Calculated properties

| Compound | Symmetry | expt. | Method | MLIP-relaxed volume (no DFT relaxation) [Å3/atom] | E$_f$ (MLIP energy and geometry, not DFT-relaxed) [eV/atom] | Machine-learned force field energy above the hull of competing phases (MLFF-optimised geometry, not optimised by DFT) [meV per atom] |
|---|---|---|---|---|---|---|
| Sn$_3$Mn$_2$Li$_4$O$_{10}$ | Pmmm | - | a learned potential, on a structure that the potential relaxed and DFT didn't | 10.57 | -2.085 | 46 |
| Ni$_4$ScB$_2$ | P4$_2$/mnm | - | a learned potential, on a structure that the potential relaxed and DFT didn't | 10.28 | -0.459 | 51 |
| NaBaVO4 | P1 | - | a learned potential, on a structure that the potential relaxed and DFT didn't | 15.27 | -2.766 | 34 |
| CoMgSi | Pnma | - | a learned potential, on a structure that the potential relaxed and DFT didn't | 13.90 | -0.361 | 11 |
| Ga$_2$Ge$_3$Sb$_2$O$_{12}$ | R$\bar{3}$ | - | a learned potential, on a structure that the potential relaxed and DFT didn't | 11.83 | -1.861 | 79 |
| LiCaBi | F-43m | - | a learned potential, on a structure that the potential relaxed and DFT didn't | 30.52 | -0.808 | 110 |
| Re$_2$Mn$_2$Sr$_3$O$_{12}$ | P2$_1$ | - | a learned potential, on a structure that the potential relaxed and DFT didn't | 13.13 | -2.363 | 9 |
| HgY$_2$ | Fm$\bar{3}$m | - | a learned potential, on a structure that the potential relaxed and DFT didn't | 30.42 | -0.248 | 267 |
| orthorhombic CoNa2Se2 | Pmma | - | a learned potential, on a structure that the potential relaxed and DFT didn't | 25.84 | -0.767 | 136 |
| Cr$_5$Li$_{10}$F$_{24}$ | I4$_1$/a | - | a learned potential, on a structure that the potential relaxed and DFT didn't | 10.28 | -3.037 | 56 |
| MnVSiO5 | Cc | - | a learned potential, on a structure that the potential relaxed and DFT didn't | 11.41 | -2.618 | 67 |
| CrCa$_4$SiN$_6$ | Cm | - | a learned potential, on a structure that the potential relaxed and DFT didn't | 14.53 | -1.009 | 101 |
| CoLiGe$_2$ | Fm$\bar{3}$m | - | a learned potential, on a structure that the potential relaxed and DFT didn't | 12.79 | -0.144 | 125 |
| dilanthanum tritelluride | Immm | La2Te3 (I-43d): formation enthalpy -1.5 eV/atom (298 K) | a learned potential, on a structure that the potential relaxed and DFT didn't | 40.42 | -1.717 | 127 |
| Au$_2$MnTm$_6$ | P$\bar{6}$2m | - | a learned potential, on a structure that the potential relaxed and DFT didn't | 24.25 | -0.358 | 66 |
| CdLa$_2$O$_4$ | Pbam | - | a learned potential, on a structure that the potential relaxed and DFT didn't | 15.34 | -2.930 | 122 |
| terbium dialuminide | P6/mmm | - | a learned potential, on a structure that the potential relaxed and DFT didn't | 20.69 | -0.532 | 22 |
| PtCr2O6 | P42/mnm | - | a learned potential, on a structure that the potential relaxed and DFT didn't | 9.80 | -1.542 | -7 |
| PdCs$_2$O$_2$ | C2/m | - | a learned potential, on a structure that the potential relaxed and DFT didn't | 20.63 | -1.066 | 40 |
| WLi$_2$KO$_3$F$_3$ | P2$_1$/m | - | a learned potential, on a structure that the potential relaxed and DFT didn't | 13.10 | -2.751 | 35 |
| HgBi$_2$OF$_6$ | C2/c | - | a learned potential, on a structure that the potential relaxed and DFT didn't | 15.84 | -1.882 | 108 |
| Cu$_2$CO$_3$Br$_2$ | C2 | - | a learned potential, on a structure that the potential relaxed and DFT didn't | 15.67 | -0.847 | 62 |
| Cu$_2$Li$_2$O$_3$ | Immm | - | a learned potential, on a structure that the potential relaxed and DFT didn't | 10.68 | -1.327 | 46 |
| Ti$_8$P$_{15}$ | Pm | - | a learned potential, on a structure that the potential relaxed and DFT didn't | 14.41 | -0.844 | 38 |